Relaxed structures from a DFT study of Ru on Si's site at the 90° Shockley partial in Si (Fd-3m)

They can include metastable forms and reference structures, such as a clean host or a free molecule. Learned potentials proposed many of the starting structures, and made any amorphous part.

The defect in the dipole's cell (RuSi575, charge -1, net moment 1 μB), relaxed in r2SCAN:
576
Lattice="18.8602 -18.9094 0.0129 21.0645 18.9094 -0.0214 0 0 15.3992" pbc="T T T"
Si 19.628 -16.151 0.013
Si 21.818 -15.348 0.016
Si 15.045 -13.025 0.01
Si 21.734 -12.989 0.012
Si 17.27 -12.218 0.013
Si 23.919 -12.156 0.011
Si 10.543 -9.886 0.016
Si 17.254 -9.851 0.011
Si 23.903 -9.813 0.008
Si 19.482 -9.058 0.011
Si 19.525 -6.696 0.012
Si 26.142 -6.681 -0.001
Si 8.259 -5.888 0.01
Si 15.071 -5.904 0.006
Si 21.755 -5.9 0.009
Si 28.354 -5.911 0.017
Si 28.42 -3.564 0.029
Si 15.175 -3.536 0.006
Si 21.874 -3.543 0.011
Si 3.674 -2.758 0.015
Si 17.451 -2.76 0.008
Si 24.111 -2.746 0.001
Si 17.753 -0.411 0.017
Si 1.069 0.394 0.018
Si 19.996 0.394 0.004
Si 20.264 2.744 0.012
Si 27 2.706 0.013
Si 7.335 2.791 0.001
Si 13.743 2.892 0.018
Si 29.313 3.378 0.025
Si 22.514 3.539 0.016
Si 36.171 3.515 -0.006
Si 15.953 3.602 0.009
Si 29.352 5.79 0.025
Si 16.014 5.938 0.007
Si 22.618 5.899 0.01
Si 31.591 6.616 -0.002
Si 18.225 6.707 0.004
Si 24.863 6.674 0.016
Si 24.891 9.041 0.006
Si 18.246 9.053 -0.001
Si 13.844 9.832 0.017
Si 20.454 9.847 -0.003
Si 27.128 9.822 0.014
Si 13.818 12.167 0.038
Si 20.418 12.203 -0.011
Si 27.102 12.199 0
Si 22.627 12.994 -0.009
Si 22.53 15.353 -0.016
Si 3.337 -0.399 0.076
Si 7.626 0.427 0.071
Si 13.352 0.609 0.266
Si 31.278 -0.401 0.826
Si 11.136 0.614 1.257
Si 33.446 -0.586 1.743
Si 11.723 -3.429 1.807
Si 10.575 2.866 1.76
Si 16.297 -16.155 1.925
Si 18.502 -15.353 1.936
Si 18.41 -12.995 1.934
Si 25.022 -12.955 1.921
Si 13.884 -12.268 1.936
Si 20.619 -12.201 1.934
Si 13.888 -9.873 1.929
Si 20.595 -9.844 1.933
Si 27.19 -9.807 1.903
Si 9.428 -9.051 1.942
Si 16.129 -9.069 1.939
Si 29.409 -9.079 1.92
Si 22.804 -9.041 1.934
Si 29.408 -6.756 1.923
Si 16.17 -6.692 1.942
Si 22.84 -6.69 1.934
Si 9.435 -6.644 1.93
Si 18.419 -5.91 1.939
Si 25.055 -5.904 1.926
Si 11.688 -5.83 1.869
Si 25.154 -3.552 1.931
Si 4.831 -3.536 1.944
Si 18.531 -3.546 1.944
Si 31.53 -3.524 1.939
Si 33.758 -2.891 1.909
Si 20.785 -2.753 1.935
Si 14.063 -2.705 1.911
Si 21.048 -0.4 1.936
Si 27.612 -0.421 1.936
Si 23.312 0.394 1.905
Si 37.655 0.391 1.864
Si 16.969 2.749 1.937
Si 23.611 2.743 1.942
Si 4.068 2.762 1.931
Si 32.711 3.363 1.926
Si 19.196 3.541 1.939
Si 25.897 3.499 1.949
Si 6.221 3.611 1.904
Si 12.71 3.728 1.922
Si 32.709 5.781 1.921
Si 19.298 5.896 1.93
Si 25.981 5.871 1.94
Si 12.732 6.036 1.928
Si 14.947 6.737 1.931
Si 21.522 6.694 1.932
Si 8.34 6.777 1.86
Si 28.264 9.018 1.939
Si 14.951 9.066 1.932
Si 21.555 9.054 1.925
Si 17.151 9.847 1.92
Si 23.779 9.845 1.927
Si 17.113 12.191 1.909
Si 23.753 12.21 1.92
Si 19.304 12.991 1.911
Si 25.978 13.007 1.923
Si 19.202 15.343 1.895
Si 21.387 16.145 1.903
Si 21.043 18.501 1.898
Si 31.567 -5.896 1.95
Si 27.369 -2.777 1.955
Si 7.056 -2.707 1.955
Si 14.536 -0.376 2.012
Si 4.47 0.414 1.996
Si 16.757 0.395 1.966
Si 30.356 2.646 2.034
Si 28.248 6.616 1.96
Si 6.785 -0.34 2.105
Si 29.793 0.348 2.42
Si 11.237 -0.344 3.467
Si 34.336 0.363 3.716
Si 9.463 3.685 3.694
Si 26.089 -9.065 3.837
Si 12.775 -9.037 3.847
Si 26.097 -6.736 3.85
Si 12.795 -6.636 3.826
Si 28.311 -6.028 3.847
Si 10.662 -2.652 3.755
Si 36.61 -0.411 3.793
Si 1.075 0.401 3.827
Si 26.528 0.365 3.837
Si 33.985 2.716 3.828
Si 13.684 2.78 3.829
Si 36.207 3.535 3.832
Si 9.446 6.012 3.762
Si 11.64 6.777 3.847
Si 18.238 9.033 3.84
Si 11.637 9.098 3.849
Si 20.445 9.836 3.847
Si 13.844 9.853 3.841
Si 13.82 12.191 3.84
Si 20.412 12.193 3.836
Si 27.144 12.251 3.845
Si 16.02 12.953 3.845
Si 22.618 12.986 3.84
Si 22.515 15.344 3.829
Si 18.108 16.145 3.823
Si 19.632 -16.148 3.861
Si 21.82 -15.345 3.866
Si 15.062 -13.01 3.857
Si 21.726 -12.993 3.86
Si 17.285 -12.214 3.86
Si 23.92 -12.194 3.856
Si 10.546 -9.877 3.864
Si 17.263 -9.85 3.859
Si 23.889 -9.849 3.855
Si 19.488 -9.061 3.859
Si 19.527 -6.7 3.86
Si 15.058 -5.874 3.866
Si 21.751 -5.903 3.859
Si 8.322 -5.807 3.864
Si 28.336 -3.719 3.861
Si 34.819 -3.62 3.857
Si 15.136 -3.496 3.873
Si 21.861 -3.548 3.859
Si 8.309 -3.39 3.854
Si 3.651 -2.766 3.857
Si 24.088 -2.757 3.856
Si 17.432 -2.746 3.872
Si 3.315 -0.406 3.859
Si 17.73 -0.396 3.933
Si 24.307 -0.402 3.857
Si 13.437 0.422 3.906
Si 19.999 0.394 3.894
Si 20.27 2.746 3.866
Si 26.984 2.7 3.901
Si 7.288 2.894 3.856
Si 15.904 3.545 3.857
Si 22.517 3.541 3.864
Si 29.349 5.823 3.922
Si 15.994 5.896 3.85
Si 22.625 5.905 3.857
Si 31.604 6.628 3.855
Si 18.209 6.682 3.851
Si 24.871 6.688 3.858
Si 24.907 9.062 3.851
Si 27.148 9.858 3.854
Si 30.465 -2.834 3.961
Si 29.319 3.426 3.987
Si 7.695 0.602 4.123
Si 29.879 -0.618 4.591
Si 9.901 0.606 5.123
Si 27.691 -0.611 5.603
Si 10.44 2.851 5.627
Si 11.714 -3.437 5.741
Si 33.445 -0.43 5.701
Si 37.72 0.401 5.713
Si 8.351 6.749 5.713
Si 19.221 15.341 5.747
Si 21.111 18.51 5.746
Si 16.294 -16.153 5.786
Si 18.501 -15.357 5.791
Si 18.408 -12.998 5.79
Si 25.016 -12.945 5.795
Si 13.939 -12.209 5.785
Si 20.617 -12.209 5.789
Si 20.587 -9.853 5.788
Si 13.915 -9.833 5.772
Si 27.192 -9.827 5.757
Si 9.429 -9.05 5.791
Si 22.795 -9.06 5.781
Si 29.398 -9.063 5.786
Si 16.151 -9.05 5.783
Si 16.186 -6.682 5.781
Si 22.821 -6.713 5.786
Si 29.4 -6.74 5.79
Si 9.434 -6.649 5.786
Si 31.606 -6.002 5.801
Si 18.432 -5.906 5.786
Si 25.031 -5.943 5.778
Si 11.684 -5.835 5.765
Si 31.586 -3.681 5.816
Si 4.812 -3.551 5.777
Si 25.096 -3.608 5.787
Si 18.545 -3.547 5.787
Si 27.303 -2.898 5.776
Si 20.797 -2.751 5.79
Si 33.713 -2.797 5.757
Si 7.023 -2.709 5.77
Si 14.026 -2.699 5.822
Si 21.08 -0.401 5.811
Si 4.296 0.404 5.819
Si 23.321 0.402 5.808
Si 16.955 2.746 5.789
Si 4.066 2.771 5.782
Si 23.602 2.753 5.797
Si 19.189 3.534 5.788
Si 25.875 3.526 5.802
Si 32.859 3.511 5.79
Si 6.225 3.628 5.8
Si 12.654 3.583 5.754
Si 12.699 5.93 5.758
Si 19.294 5.894 5.779
Si 25.97 5.894 5.792
Si 32.782 5.883 5.778
Si 14.912 6.697 5.764
Si 21.521 6.687 5.782
Si 28.224 6.67 5.813
Si 14.933 9.038 5.757
Si 21.552 9.048 5.773
Si 28.254 9.053 5.789
Si 17.145 9.809 5.764
Si 23.777 9.836 5.776
Si 17.124 12.148 5.752
Si 23.746 12.201 5.766
Si 19.307 12.984 5.758
Si 25.968 12.994 5.769
Si 21.406 16.146 5.757
Si 6.512 -0.375 5.881
Si 16.604 0.402 5.861
Si 30.635 2.688 5.89
Si 14.276 -0.337 5.954
Si 31.272 0.384 6.132
Si 9.808 -0.375 7.31
Si 34.829 -3.644 7.648
Si 10.408 -2.683 7.597
Si 26.794 0.337 7.621
Si 34.518 0.366 7.609
Si 9.458 3.674 7.587
Si 9.436 5.998 7.64
Si 19.626 -16.152 7.722
Si 21.816 -15.351 7.721
Si 15.066 -13.001 7.717
Si 21.73 -12.992 7.716
Si 17.287 -12.206 7.718
Si 23.916 -12.162 7.713
Si 10.548 -9.867 7.719
Si 17.262 -9.839 7.715
Si 23.897 -9.82 7.71
Si 12.785 -9.055 7.7
Si 19.489 -9.052 7.714
Si 26.105 -9.037 7.685
Si 12.818 -6.669 7.678
Si 19.527 -6.691 7.717
Si 26.133 -6.697 7.701
Si 8.258 -5.886 7.71
Si 15.076 -5.898 7.709
Si 21.757 -5.899 7.715
Si 28.346 -5.935 7.717
Si 28.397 -3.592 7.726
Si 8.183 -3.512 7.698
Si 15.179 -3.531 7.71
Si 21.871 -3.539 7.721
Si 3.674 -2.758 7.719
Si 17.457 -2.757 7.715
Si 24.108 -2.748 7.716
Si 17.764 -0.408 7.731
Si 24.475 -0.405 7.683
Si 36.725 -0.413 7.657
Si 1.064 0.394 7.745
Si 20.014 0.393 7.729
Si 20.266 2.745 7.717
Si 27.027 2.701 7.691
Si 34.009 2.702 7.719
Si 7.332 2.79 7.7
Si 13.74 2.892 7.716
Si 29.335 3.444 7.747
Si 22.514 3.538 7.724
Si 36.217 3.542 7.707
Si 15.949 3.606 7.705
Si 29.358 5.837 7.721
Si 16.01 5.944 7.698
Si 22.618 5.899 7.713
Si 31.608 6.642 7.703
Si 11.64 6.742 7.68
Si 18.224 6.706 7.703
Si 24.862 6.676 7.719
Si 24.89 9.044 7.707
Si 11.64 9.065 7.684
Si 18.245 9.052 7.697
Si 13.857 9.797 7.691
Si 20.452 9.848 7.696
Si 27.126 9.828 7.718
Si 13.847 12.119 7.695
Si 20.417 12.204 7.69
Si 27.1 12.204 7.701
Si 16.03 12.93 7.667
Si 22.626 12.995 7.693
Si 22.53 15.354 7.69
Si 18.117 16.132 7.668
Si 30.615 -2.875 7.779
Si 3.334 -0.399 7.788
Si 7.62 0.426 7.769
Si 13.35 0.609 7.966
Si 31.192 -0.639 8.255
Si 11.133 0.613 8.955
Si 33.341 -0.628 9.36
Si 11.722 -3.428 9.507
Si 10.574 2.865 9.459
Si 18.502 -15.355 9.648
Si 18.41 -12.996 9.643
Si 25.019 -12.959 9.624
Si 13.89 -12.261 9.641
Si 20.62 -12.201 9.64
Si 13.892 -9.868 9.633
Si 20.597 -9.843 9.637
Si 27.185 -9.819 9.607
Si 16.132 -9.066 9.642
Si 29.4 -9.091 9.624
Si 9.429 -9.048 9.647
Si 22.807 -9.038 9.637
Si 29.402 -6.77 9.631
Si 16.174 -6.688 9.645
Si 22.847 -6.687 9.638
Si 9.435 -6.642 9.632
Si 18.423 -5.907 9.644
Si 25.064 -5.899 9.63
Si 11.688 -5.829 9.572
Si 31.639 -3.789 9.645
Si 4.83 -3.536 9.647
Si 25.171 -3.546 9.641
Si 33.778 -2.918 9.588
Si 14.062 -2.704 9.612
Si 20.794 -2.748 9.647
Si 23.399 0.385 9.639
Si 37.648 0.384 9.643
Si 23.632 2.74 9.637
Si 4.068 2.76 9.635
Si 16.966 2.757 9.637
Si 32.727 3.379 9.638
Si 19.194 3.543 9.641
Si 25.919 3.486 9.643
Si 6.219 3.607 9.606
Si 12.708 3.728 9.621
Si 32.716 5.794 9.626
Si 19.295 5.899 9.631
Si 25.989 5.863 9.634
Si 12.731 6.036 9.627
Si 14.948 6.733 9.628
Si 21.52 6.695 9.634
Si 8.337 6.768 9.562
Si 28.264 9.022 9.64
Si 14.953 9.058 9.628
Si 21.552 9.055 9.625
Si 17.151 9.842 9.621
Si 23.778 9.844 9.628
Si 17.115 12.184 9.615
Si 23.752 12.209 9.622
Si 19.304 12.987 9.615
Si 25.976 13.006 9.626
Si 19.202 15.339 9.607
Si 21.387 16.143 9.613
Si 21.04 18.498 9.639
Si 16.297 -16.16 9.653
Si 31.62 -6.088 9.653
Si 18.537 -3.542 9.65
Si 27.394 -2.774 9.661
Si 7.055 -2.708 9.656
Si 14.534 -0.375 9.713
Si 21.103 -0.399 9.653
Si 27.675 -0.424 9.665
Si 4.472 0.413 9.703
Si 16.753 0.401 9.668
Si 30.379 2.676 9.733
Si 28.251 6.622 9.669
Si 6.786 -0.341 9.807
Si 29.908 0.35 9.877
Si 11.235 -0.344 11.165
Si 9.463 3.682 11.395
Si 26.101 -9.047 11.539
Si 12.793 -6.641 11.527
Si 10.66 -2.651 11.455
Si 36.465 -0.436 11.515
Si 34.085 0.266 11.481
Si 1.086 0.401 11.545
Si 13.683 2.782 11.528
Si 36.158 3.498 11.542
Si 9.446 6.006 11.463
Si 11.638 6.771 11.549
Si 18.234 9.036 11.545
Si 24.908 9.057 11.548
Si 20.442 9.836 11.549
Si 20.409 12.192 11.541
Si 27.145 12.247 11.546
Si 16.015 12.949 11.548
Si 22.616 12.983 11.543
Si 22.513 15.34 11.536
Si 18.091 16.141 11.53
Si 19.636 -16.148 11.57
Si 21.823 -15.341 11.57
Si 15.038 -13.04 11.564
Si 21.731 -12.988 11.563
Si 17.266 -12.23 11.565
Si 23.925 -12.185 11.558
Si 10.544 -9.886 11.566
Si 17.256 -9.861 11.562
Si 23.9 -9.837 11.557
Si 19.485 -9.063 11.561
Si 12.771 -9.043 11.55
Si 19.533 -6.701 11.562
Si 26.123 -6.711 11.553
Si 28.336 -5.978 11.556
Si 15.056 -5.876 11.567
Si 21.761 -5.897 11.562
Si 8.322 -5.808 11.565
Si 28.393 -3.65 11.58
Si 34.803 -3.621 11.567
Si 15.134 -3.497 11.573
Si 21.884 -3.54 11.565
Si 8.31 -3.392 11.554
Si 30.614 -2.959 11.561
Si 3.649 -2.768 11.562
Si 17.43 -2.745 11.572
Si 24.12 -2.741 11.568
Si 3.322 -0.408 11.568
Si 17.734 -0.394 11.628
Si 24.451 -0.399 11.596
Si 13.433 0.423 11.604
Si 20.009 0.394 11.587
Si 20.276 2.746 11.562
Si 27.013 2.703 11.594
Si 33.923 2.653 11.558
Si 7.29 2.891 11.556
Si 22.528 3.538 11.559
Si 15.901 3.552 11.559
Si 29.355 5.793 11.616
Si 15.99 5.904 11.556
Si 22.629 5.902 11.554
Si 31.595 6.617 11.561
Si 18.206 6.685 11.553
Si 24.876 6.681 11.554
Si 11.635 9.09 11.553
Si 13.856 9.805 11.562
Si 27.15 9.854 11.558
Si 13.842 12.123 11.581
Si 26.735 0.349 11.661
Si 29.331 3.392 11.727
Si 7.7 0.601 11.823
Si 30.504 -0.654 11.915
Si 9.905 0.606 12.825
Si 10.442 2.851 13.328
Si 11.712 -3.439 13.44
Si 37.663 0.382 13.391
Si 8.351 6.748 13.413
Si 21.078 18.505 13.436
Si 16.275 -16.167 13.483
Si 18.486 -15.363 13.49
Si 18.404 -13.002 13.489
Si 25.018 -12.945 13.495
Si 13.885 -12.264 13.485
Si 20.616 -12.204 13.488
Si 13.892 -9.873 13.472
Si 20.595 -9.845 13.487
Si 27.191 -9.829 13.458
Si 9.427 -9.057 13.491
Si 16.131 -9.072 13.482
Si 29.393 -9.066 13.486
Si 22.807 -9.04 13.481
Si 9.433 -6.654 13.486
Si 16.177 -6.698 13.48
Si 22.851 -6.687 13.485
Si 29.392 -6.745 13.495
Si 31.596 -6.026 13.516
Si 18.425 -5.914 13.483
Si 25.068 -5.891 13.478
Si 11.681 -5.838 13.465
Si 31.591 -3.716 13.53
Si 4.815 -3.554 13.477
Si 18.543 -3.553 13.483
Si 25.186 -3.542 13.482
Si 20.797 -2.752 13.485
Si 27.405 -2.752 13.496
Si 33.684 -2.775 13.455
Si 7.025 -2.711 13.47
Si 14.022 -2.699 13.521
Si 28.053 -0.459 13.494
Si 32.941 -0.494 13.452
Si 21.091 -0.403 13.498
Si 4.311 0.406 13.518
Si 23.338 0.398 13.49
Si 16.955 2.747 13.486
Si 4.071 2.771 13.481
Si 23.61 2.751 13.492
Si 32.696 3.375 13.49
Si 19.191 3.536 13.482
Si 25.882 3.522 13.497
Si 6.229 3.629 13.499
Si 12.656 3.583 13.455
Si 32.72 5.783 13.476
Si 12.7 5.929 13.46
Si 19.295 5.895 13.478
Si 25.973 5.887 13.489
Si 28.232 6.648 13.512
Si 14.912 6.695 13.482
Si 21.523 6.686 13.478
Si 14.933 9.036 13.491
Si 21.553 9.047 13.472
Si 28.257 9.035 13.488
Si 17.141 9.814 13.47
Si 23.779 9.832 13.474
Si 17.114 12.155 13.462
Si 23.748 12.197 13.466
Si 19.3 12.984 13.463
Si 25.97 12.99 13.469
Si 19.205 15.34 13.453
Si 21.393 16.144 13.458
Si 6.521 -0.376 13.582
Si 14.271 -0.337 13.649
Si 16.597 0.404 13.551
Si 30.484 2.329 13.602
Ru 30.472 -0.022 14.07
Si 9.812 -0.375 15.011
Si 34.361 0.323 15.206
Si 10.409 -2.684 15.297
Si 30.559 -2.625 15.336
Si 36.621 -0.42 15.307
Si 26.742 0.356 15.324
Si 9.46 3.676 15.287
Si 9.438 6 15.34
Si 12.777 -9.067 15.397
Si 26.11 -9.024 15.382
Si 12.814 -6.678 15.375
Si 34.792 -3.627 15.352
Si 8.185 -3.513 15.397
Si 24.441 -0.403 15.388
Si 33.95 2.665 15.385
Si 11.642 6.743 15.38
Si 11.64 9.067 15.384
Si 16.011 12.947 15.372
Si 18.087 16.135 15.367
